Computed values

cubic NaMoF6 in Fm-3m, #225 was studied in optB88-vdW, where its calculated E_g equals 0.00 eV.